Computed values

formula; symmetry; case; theory; remark; result
calcium yttrium hafnium phosphide (CaY₂HfP₄); P2/m, monoclinic; Nb atom occupying a Hf lattice site, sublattice concentration 1/4; PBEsol; -; DOS within ~0.4 eV of E_F 0.195 states/eV per atom
Zr₃AlC₂ MAX phase; -; -; HSE12s; -; DOS within ~0.4 eV of E_F 0.223 states/eV per atom
Zr-Ti-Ag compound ZrTiAg; I4mm, tetragonal; -; r2SCAN; -; V/N 19.1 A^3/atom
BaCaCoWO₆; F4̄3m, cubic; -; SCAN; -; total magnetic moment per atom 0.30 μ_B/atom
zinc-blende gallium monophosphide; -; Se atom occupying a Ga lattice site, 12.5% Se doping; AM05; -; computed highest occupied to lowest unoccupied eigenvalue gap 0.000 eV
tantalum niobium oxide (TaNb₂O₆); P4₂/mnm, tetragonal; -; r2SCAN; -; V/N 11.9 A^3/atom
zirconium silver sulfide (Zr₂AgS₄); I4₁/amd, tetragonal; Ta atom occupying a Zr lattice site, sublattice concentration 1/8; AM05; -; DOS within ~0.4 eV of E_F 0.358 states/eV per atom
yttrium palladium antimonide (Y₂Pd₆Sb₃); P31m, trigonal; -; BLYP; -; DOS within ~0.4 eV of E_F 0.458 states/eV per atom
zirconium platinum antimonide (Zr₃Pt₄Sb₄); I4̄2m, tetragonal; neutral vacant Zr site (site 2 of 2), 33-atom cell, μ_i = μ_i(pure element); r2SCAN; -; formation energy E_f 4.57 eV
yttrium lutetium sulfide (YLuS₃); Cmcm, orthorhombic; -; HSE06; -; "unit-cell edge length a 3.770 angstrom; unit cell dimension b 12.43 angstrom; c lattice constant 9.394 angstrom; crystallographic density D_x 5.433 g cm⁻³; average distance from each atom to its closest neighbor 2.661 angstrom; shortest nearest-neighbor distance 2.627 angstrom"
copper(II) tantalate; P1̄, triclinic; (1 0 0) surface plane, slab thickness = 7.3 Å; PBEsol; not the ground state; specific surface energy 0.78 J m-2
NbCuAl; I4mm; neutral Cu-on-Nb antisite, 27-atom cell; HSE06; -; DOS within ~0.4 eV of E_F 0.318 states/eV per atom
Ge₃C; -; film with its surfaces parallel to the (112̄0) planes, slab thickness ca. 7 Å, Miller indices {110} in the underlying cubic lattice, Sn substitution at the outermost Ge positions; optPBE-vdW; -; work function Φ 4.35 eV
Sc-Pd-Au-Ga compound Sc₄Pd₂AuGa; R3̄m, rhombohedral; (101̄0) surface plane, slab thickness = 6.7 Å; PBEsol; -; work function Φ 3.48 eV
Ca-Y-Al compound Ca₃YAl₈; P3m1, trigonal; Si atom occupying an Al lattice site (site 3 of 4), sublattice concentration 1/24; HSE06; -; DOS within ~0.4 eV of E_F 0.433 states/eV per atom
scandium iridium silicide (ScIr₆Si₄); P6̄m2, hexagonal; neutral vacant Ir site (11-fold site), 33-site supercell; r2SCAN; -; DOS within ~0.4 eV of E_F 0.324 states/eV per atom